crystal & symmetry & case & functional & remark & result \\
\hline
zirconium sulfide ZrS$_3$ & P2$_1$/m & In-on-Zr substitution, 1 of 8 replaced & r²SCAN+D3(BJ) & doubtful: it includes the strain energy of another functional's geometry & ΔE$_{sub}$ 5.32 eV \\
tantalum niobium carbide TaNb$_2$C$_2$ & R$\bar{3}$m & Mo-on-Nb substitution, 1 of 14 replaced & r2SCAN & - & lattice parameter a 3.144 Å; lattice constant c 22.46 Å; mean dopant-site bond length (CN = 3) 2.145 Å; per-atom volume change ΔV/V$_0$ -0.579 % \\
Sr-Au-Al compound Sr$_2$Au$_2$Al & C2/m & neutral Al on the Au site (9-fold site), 30-site supercell, all Δμ = 0 relative to the elemental phases & PBEsol & - & formation enthalpy 1.11 eV \\
CaGa2P2O7 & R32 & - & LMBJ & doubtful & directionally averaged hole effective mass (harmonic mean) 2.829 m_0 \\
titanium vanadium carbide TiVC & I$\bar{4}$m2 & neutral C monovacancy (next to 4 Ti and 2 V), supercell of 30 atoms & r²SCAN+D3(BJ)-ATM & doubtful: the average over energy may be far from the value at the Fermi level itself, and can even change the other way & mean density of states in a window of roughly ±0.4 eV centred on E$_F$ 0.684 states/eV per atom \\
Ti-Co-Al compound Ti$_2$Co$_2$Al & P4/mbm & - & EAM (force field) & doubtful: it relaxed to a cell whose proportions differ from the given one's by over 8% & compression modulus 102 GPa \\
Cd2Zn3S3Se2 & R3m & (11-20) surface, 4.0 Å film & HSE06 & - & ionization energy 6.60 eV \\
Y$_8$Sb$_3$PTe$_4$ & R$\bar{3}$m & neutral Sb monovacancy, 32-site supercell, all Δμ = 0 relative to the elemental phases & r²SCAN+SOC & doubtful: it includes the strain energy of another functional's geometry & formation enthalpy 3.74 eV \\
bismuth gallium oxide BiGaO$_3$ & Pmc2$_1$ & - & LDA & - & calculated minimum direct energy gap 2.619 eV \\
B11 TiAu & - & Mg-on-Au substitution, 1 of 16 replaced & r2SCAN & - & lattice parameter a 3.311 Å; lattice constant c 6.155 Å; mean dopant-site bond length (CN = 14) 2.993 Å; per-atom volume change ΔV/V$_0$ 0.246 % \\
V$_4$SiSe$_8$ & F$\bar{4}$3m & - & PBEsol & - & magnetic moment per atom 0.31 μ_B/atom \\
Ca-Pd-Au compound Ca$_3$Pd$_2$Au$_7$ & C2/m & - & PET-MAD-S 1.6 (machine-learned potential) & - & ΔH$_f$ -0.58 eV per atom \\
Pt$_2$Se$_3$Te & P3m1 & neutral Pt on the Te site (site 2 of 2), 36-site supercell, all Δμ = 0 relative to the elemental phases & r²SCAN+D3(BJ) & - & formation enthalpy 0.95 eV \\
Mg$_2$CdY$_3$PtCu$_2$ & Amm2 & - & PET-OMat-S (machine-learned potential) & - & ΔH$_f$ -0.47 eV per atom \\
Ti-Co compound TiCo & Pm$\bar{3}$m & Li-on-Co substitution, 1 of 16 replaced & r2SCAN & - & mean density of states in a window of roughly ±0.4 eV centred on E$_F$ 0.657 states/eV per atom; spin polarisation of the electronic states near the Fermi level 59.42 %; highest spin moment of any atom 1.310 Bohr magnetons \\
In$_4$Ga$_2$P$_3$As$_3$ & Pm & - & r2SCAN & - & calculated largest gap near E$_F$ 0.498 eV; calculated energy gap between occupied and unoccupied states 0.498 eV \\
manganese cobalt gallium carbide Mn$_2$Co$_4$Ga$_2$C & - & (101)-oriented film, ca. 8 Å thick, in the ordered crystal's own setting, outermost Co sites occupied by Rh & PBEsol & - & mean density of states in a window of roughly ±0.2 eV centred on E$_F$ 0.646 states/eV per atom; spin polarisation of the electronic states near the Fermi level 17.53 %; highest spin moment of any atom 2.894 Bohr magnetons \\
copper hafnium selenide Cu$_2$HfSe$_3$ & P2$_1$/m & two-dimensional crystal, number of layers: 1 & HLE17 & - & ionization energy 6.44 eV \\
magnesium scandium tantalum oxide Mg$_2$ScTaO$_6$ & R3 & Ti-on-Sc substitution, 1 of 4 replaced & r²SCAN+rVV10 & - & net spin magnetic moment per cell 1 Bohr magnetons; highest spin moment of any atom 0.829 Bohr magnetons \\
Ti-Al compound Ti$_4$Al$_5$ & I4/mmm & neutral Al monovacancy (next to 6 Al and 6 Ti), supercell of 27 atoms & r2SCAN & - & average outward displacement of the defect's nearest neighbors 0.007 Å; maximum host-atom displacement 0.045 Å \\
SiSSe & C2/m & As-on-S substitution, 6.25% As substitution & TASK & - & net spin magnetic moment per cell 1.006 Bohr magnetons; highest spin moment of any atom 0.412 Bohr magnetons \\
Ba3Pd7In2 & C2/m & (100) surface, 9.4 Å film & r2SCAN & - & electron work function 3.22 eV \\
Ba5Bi2O2 & C2/m & - & r²SCAN+D3(BJ)-ATM & - & ΔH$_f$ -1.88 eV per atom \\
Lu$_3$ScH$_4$O$_4$Se$_4$ & Cm & - & AM05 & - & electron effective mass 1.28 m_0 \\
AgPS$_4$ & P$\bar{1}$ & Ge-on-P substitution, 1 of 6 replaced & LDA & doubtful: the moment doesn't fit the electron count, so bands are partly filled on this k-mesh & net spin magnetic moment per cell 0.692 Bohr magnetons; highest spin moment of any atom 0.127 Bohr magnetons \\
PtPd2Cu & Cmcm & - & r2SCAN & - & ΔH$_f$ -0.06 eV per atom \\
In$_5$Ga$_2$P$_5$As$_2$ & Imm2 & Te-on-As substitution (next to 4 In), 1 of 4 replaced & HSE06 & doubtful: the k-mesh, or the interpolation on it, may be too coarse & calculated largest gap near E$_F$ 0.977 eV \\
gold copper silicide AuCuSi & F$\bar{4}$3m & (110) surface, 8.1-Å-thick slab & r2SCAN & - & nearest-neighbor distance averaged over all atoms 2.440 Å; extent of the slab's atomic coordinates along the surface normal 6.239 Å; minimum interatomic distance 2.400 Å \\
barium silver fluoride BaAgF$_5$ & P$\bar{1}$ & - & PBEsol & - & cell volume per atom 15.9 Å³/atom \\
Mg-Zn-Ga compound Mg$_4$ZnGa & P4/mmm & (110) surface, 6.9-Å-thick slab & r²SCAN+rVV10 & - & surface energy 0.86 J/m2 \\
barium cobalt tantalum oxide BaCoTaO$_5$ & C2/c & (010) surface, 9.5-Å-thick slab & PBEsol & - & CBM depth below vacuum 4.80 eV \\
Ti-Co compound TiCo$_3$ & R$\bar{3}$m & - & BEEF-vdW & - & mean density of states in a window of roughly ±0.4 eV centred on E$_F$ 1.236 states/eV per atom; spin polarisation of the electronic states near the Fermi level -61.70 %; highest spin moment of any atom 1.185 Bohr magnetons \\